Computed values

orthorhombic Ti2MoWCN (Pmm2, No. 25), 2/2 SL | GGA-PBE | average volume per atom: 12.7 Å3/atom
CdZnSeTe (Pmm2) | Stillinger-Weber (force field) | average volume per atom: 28.0 Å3/atom
tetragonal ordered Mg0.5Zn0.5O (P-4m2, No. 115), 4/4 SL | rigid-ion Morse (force field) | average volume per atom: 11.9 Å3/atom
Sb2TaNbC4 (P3m1), 1 + 1 superlattice | r²SCAN+D3(BJ) | average volume per atom: 18.4 Å3/atom
monoclinic Mg3In3Ge2 (Pm, No. 6) | PET-MAD-S 1.6 (machine-learned potential) | average volume per atom: 22.2 Å3/atom
rhombohedral Al2NP (R3m, No. 160) | MACE-MPA-0 (machine-learned potential) | average volume per atom: 15.2 Å3/atom
PdBrCl (R3m), 1 + 1 superlattice | vdW-DF-cx | average volume per atom: 21.7 Å3/atom
Ga2AlInN2As2 (P3m1), 1 + 1 superlattice | GGA-PBE | average volume per atom: 18.4 Å3/atom